crystal & system & method & effective coordination number of Sn & average bond distance of Sn to its bonded neighbors [Å] & effective coordination number of Hf & average bond distance of Hf to its bonded neighbors [Å] & effective coordination number of Zr & average bond distance of Zr to its bonded neighbors [Å] \\
\hline
Sn-doped tetragonal Hf0.5Zr0.5O2 (P42/nmc) with 6.25% of the cation sites substituted & clamped to the polar phase's (001) plane at 0% biaxial strain, in its own lowest orientation, one quasi-random Hf15Zr15Sn2O64 cell & r2SCAN+rVV10 & 5.6 & 2.058 & 6.2 & 2.122 & 6.4 & 2.144 \\